compound & case & theory & remark & Bader effective charge of chlorine in the ground state [e] \\
\hline
(2×1)-reconstructed Ge(100) surface with each dimer atom capped by one H & Cl atom (in ClFH; bonded to H and F) of reacted ClF3 (split into ClF (on H) and 2 × F (on Ge)), θ = 0.78 nm⁻² & r²SCAN on r²SCAN+rVV10 geometries & other products may be lower & 0.14 \\